compound; system; functional; remark; result
gaseous VOCl; name: chlorooxovanadium; binary-encounter-Bethe (BEB) theory on Hartree-Fock orbitals with an ωB97M-V threshold; not checked against measurements; "Maxwell-averaged electron ionisation rate coefficient ⟨σv⟩ at T_e = 2 eV 1.8e-16 m³/s; Maxwell-averaged electron ionisation rate coefficient ⟨σv⟩ at T_e = 3 eV 1.6e-15 m³/s"
gaseous ReOCl3; name: trichlorooxorhenium; binary-encounter-Bethe (BEB) theory on G0W0 levels//ωB97X-D3(BJ); not checked against measurements; "Maxwell-averaged electron ionisation rate coefficient ⟨σv⟩ at T_e = 2 eV 3.2e-16 m³/s; Maxwell-averaged electron ionisation rate coefficient ⟨σv⟩ at T_e = 3 eV 2.9e-15 m³/s; Maxwell-averaged electron ionisation rate coefficient ⟨σv⟩ at T_e = 5 eV 2e-14 m³/s; Maxwell-averaged electron ionisation rate coefficient ⟨σv⟩ at T_e = 10 eV 1.1e-13 m³/s"
gaseous Ru(C2H4)(CO); name: carbonyl(ethylene)ruthenium; binary-encounter-Bethe (BEB) theory on G0W0 levels//ωB97X-D3(BJ); "not checked against measurements; a ground state's spin is unsure"; "Maxwell-averaged electron ionisation rate coefficient ⟨σv⟩ at T_e = 2 eV 1.3e-15 m³/s; Maxwell-averaged electron ionisation rate coefficient ⟨σv⟩ at T_e = 3 eV 7.2e-15 m³/s; Maxwell-averaged electron ionisation rate coefficient ⟨σv⟩ at T_e = 5 eV 3.4e-14 m³/s; Maxwell-averaged electron ionisation rate coefficient ⟨σv⟩ at T_e = 10 eV 1.4e-13 m³/s"
gaseous MoO2(NEtMe); name: (ethylmethylamido)dioxomolybdenum; binary-encounter-Bethe (BEB) theory on G0W0 levels//ωB97X-D3(BJ); not checked against measurements; "Maxwell-averaged electron ionisation rate coefficient ⟨σv⟩ at T_e = 2 eV 4.3e-16 m³/s; Maxwell-averaged electron ionisation rate coefficient ⟨σv⟩ at T_e = 3 eV 3.5e-15 m³/s; Maxwell-averaged electron ionisation rate coefficient ⟨σv⟩ at T_e = 5 eV 2.3e-14 m³/s; Maxwell-averaged electron ionisation rate coefficient ⟨σv⟩ at T_e = 10 eV 1.2e-13 m³/s"